1. Y-doped Σ11 (113)[1-10] symmetric tilt grain boundary in fcc Cu, one solute per 0.85 nm² of GB, occupying the Cu site that is most compressed: DFT (r2SCAN) (remark: this method missed its lab check) energy change on moving the solute from a substitutional site in bulk Cu to the segregation site 0.00 eV